Simulation summary

According to PBEsol, MnP-type platinum monosilicide(001) surface (11.8 Å thick layer) has a mean distance to the nearest neighbour of 2.404 Å, a distance between the film's outermost nuclei of 10.82 Å and a shortest distance between two atoms of 2.367 Å.

At the LDA level, a neutral vanadium-on-cobalt antisite in A15 V₃Co (simulation box of 32 atoms) shows a density of states within about 0.4 eV of the Fermi level of 0.987 states/eV per atom.